DFT results

ordered Sr$_{0.25}$Ca$_{0.75}$O [C2/m] by r2SCAN -> magnetic moment 0.00 μ_B/atom